Crystal  Space group  Case  Functional  Remark  Result
amorphous In-Ga-Zn oxide (In:Ga:Zn = 1:2:1)  -  O atom (bonded to 1 In, 2 Ga and 1 Zn; 2.53 Å from the defect) at interstitial H (charge +1; as a hydroxyl; nearest metals Ga at 2.4 Å, Ga at 2.4 Å, Zn at 2.4 Å, Ga at 2.7 Å and Zn at 2.8 Å)  r2SCAN  not checked against measurements; a learned potential made the glass; without the cell's charged background, about 0.2 eV higher per unit of positive charge; with the core hole its sign may differ  initial-state O 1s core-level shift (CLS) from the mean O binding energy in the defect-free film 0.31 eV; O 1s binding energy shift in the initial-state approximation, relative to the same atom without the defect 0.32 eV
alpha-germanium telluride  R3m, #160  Re at the Ge position, with the pure elements as reservoirs  rev-vdW-DF2 with HSE06 band edges  not checked against measurements  energy of defect formation with the Fermi level at the gap centre 3.02 eV; equilibrium charge state for a mid-gap Fermi level 0.00 e
a-Ga-Zn-O (cation ratio Ga:Zn = 1:2)  -  Zn atom (bonded to 4 O; 3.60 Å from the defect) at interstitial H (charge +1; as a hydroxyl; nearest metals Zn at 2.5 Å, Zn at 2.5 Å, Zn at 2.5 Å, Zn at 2.9 Å and Ga at 2.9 Å)  r2SCAN  such values missed their lab check; a learned potential made the glass  ⁶⁷Zn NQCC (C_Q) -20.8 MHz; quadrupolar asymmetry 0.69
gaseous SnFBr3  -  name: tribromofluorotin  B2GP-PLYP-D3(BJ)//ωB97X-D3(BJ)  not checked against measurements  VIE 11.28 eV; adiabatic ionisation potential (AIP) 10.60 eV; vertical first electron affinity 1.55 eV; adiabatic electron affinity 2.64 eV; vertical detachment energy of the anion 3.48 eV
low-density amorphous InGaZnO₄ (5.24 g/cm³)  -  O vacancy holding one H (charge 0; with one electron trapped on metals)  r2SCAN  not checked against measurements; a learned potential made the glass; such forms are almost never the stable ones; some sites may ionize in a larger cell; some sites aren't minima in HSE06  total In, Ga and H hyperfine broadening of the ESR signal (1σ), average of 14 sites 325.6 mT; lowest root-mean-square width of the overall ESR hyperfine envelope from In, Ga and H nuclei among 14 sites 49.7 mT; maximum standard deviation of the full EPR spectrum due to In, Ga and H hyperfine coupling among 14 sites 701.5 mT; 1σ spread among 14 sites in the standard deviation of the whole electron spin resonance pattern due to indium, gallium and hydrogen hyperfine splittings 240.8 mT
bare Si0.5Ge0.5(100), with buckled dimers (p(2×2)) versus amorphous SiO2 with 4.1 OH per nm²  -  initial uptake of methylsilane with no inhibitor, precursor at 10 Pa  transition-state theory on HSE06-D3(BJ)//r²SCAN+rVV10 (no better than guessing on published processes)  r2SCAN+rVV10 missed its lab check on sticking probabilities; first steps on ideal surfaces, not a film's selectivity; one patch of a glass that a learned potential made; the limits are for a further step that takes 1 s or no time; the slab has a lower form; this approach missed its lab check on selectivity  log10[r_uptake(bare SiGe)/r_uptake(SiO₂)] at 500 °C (lower bound) 7.5; log10[r_uptake(bare SiGe)/r_uptake(SiO₂)] at 600 °C (lower bound) 5.3; upper limit of log10 uptake-rate selectivity for bare SiGe over SiO₂ at 500 °C 8.8; upper limit of log10 uptake-rate selectivity for bare SiGe over SiO₂ at 600 °C 8.0
perovskite-phase SrSnO₃  -  (110) film at 0% biaxial strain, space group Pnma, pseudocubic axes a ≤ b  PBEsol on r²SCAN+rVV10 geometries  not checked against measurements; functionals give different space groups  average Born effective charge of Sr along the a axis 2.50 e; average Born effective charge of Sr along the b axis 2.55 e; site-averaged BEC of Sr along c 2.54 e; average Born effective charge of Sn along the a axis 4.29 e; average Born effective charge of Sn along the b axis 4.28 e; site-averaged BEC of Sn along c 4.28 e
amorphous SiO2  -  one Xe atom, at one cell's bottleneck, in a ring of 8 Si and 8 O atoms, centred 2.06 Å from the nearest atom of the undisturbed glass, closest contact Xe to O 2.79 Å, at the transition state  r²SCAN+rVV10  a learned potential made the glass  highest harmonic frequency of the guest (host atoms fixed) 150 cm⁻¹; 2nd highest guest harmonic frequency in the frozen-host approximation 110 cm⁻¹
SnS-type monolayer SnS  -  at +2% strain along the armchair axis with the other axis held, relaxed from a polar start  r²SCAN+rVV10  not checked against measurements  E_VBM(Γ) − E_vac (top side) -5.002 eV; conduction band edge at a fraction 0.80 of the path from Γ to Y with respect to the vacuum level above the slab -3.116 eV
the gas-phase dissociative ionization e⁻ + TiF4(NMe3) → TiF3(NMe3) + F⁺ + 2 e⁻  -  -  ωB97M-V//ωB97X-D3(BJ)  not checked against measurements  thermochemical threshold at 0 K 22.68 eV
gas-phase reaction between RhCl(CO)₂ and SiH₂ yielding the insertion product Rh(SiH₂Cl)(CO)₂  -  -  ωB97X-D3(BJ)  the bond is only partly broken in the product  net atomic charge of Rh in the product from Hirshfeld population analysis 0.06 e; net atomic charge of Si in the product from Hirshfeld population analysis 0.19 e
silicon (Si)  -  Sb–Se complex (Sb_{Si}–Se_{Si}), net spin 0 μB at charge +1 and 1 μB at charge 0  HISS  it has rearranged away from the named sites; this method missed its lab check  transition level ε(+/0) measured from the VBM 1.32 eV; transition level ε(+/0) measured down from the CBM 0.10 eV
SiH(ads) on Rh(111)  -  1.01 nm² cell  optB88-vdW//rev-vdW-DF2  -  E_form per adsorbate (mean, 1.0 nm⁻², reference states SiH₄(g), H₂(g)) -1.73 eV; E_form per adsorbate (mean, 4.0 nm⁻², reference states SiH₄(g), H₂(g)) -1.75 eV; E_form per adsorbate (mean, 6.0 nm⁻², reference states SiH₄(g), H₂(g)) -1.75 eV; E_form per adsorbate (mean, 7.9 nm⁻², reference states SiH₄(g), H₂(g)) -1.71 eV; E_form per adsorbate (mean, 9.9 nm⁻², reference states SiH₄(g), H₂(g)) -1.56 eV; E_form per adsorbate (mean, 12.9 nm⁻², reference states SiH₄(g), H₂(g)) -1.22 eV
interstitial F in a stack of a-SiO₂ between Ru(0001) electrodes, O-enriched by 1.1 per nm²  -  8.2 Å from the electrode's outer plane at interface 1, in the amorphous SiO2, 10.5×10¹³ per cm²  LAK  one site in one model; includes another atom's leaving its site; a lone defect's would differ; only one void was searched; not checked against measurements  E_form (E_F = electrode Fermi level, μ referenced to molecular F₂) -3.10 eV
gaseous Zn(OSiMe3)  -  name: (trimethylsiloxo)zinc  binary-encounter-Bethe (BEB) theory on Hartree-Fock orbitals with an ωB97M-V threshold  not checked against measurements  Maxwellian-averaged ionization rate coefficient at an electron temperature of 2 eV 3.9e-16 m³/s; Maxwellian-averaged ionization rate coefficient at an electron temperature of 3 eV 3.1e-15 m³/s; Maxwellian-averaged ionization rate coefficient at an electron temperature of 5 eV 2e-14 m³/s; Maxwellian-averaged ionization rate coefficient at an electron temperature of 10 eV 1.1e-13 m³/s
oxygen atom in an interstitial hole at the Σ5 (310)[001] symmetric tilt coincidence-site-lattice boundary in CsCl-structure NiAl  -  one solute atom per 0.78 nm²  RPBE  not checked against measurements  segregation energy of the most favorable segregation site, with respect to an interstitial site in bulk NiAl (negative for binding) -1.91 eV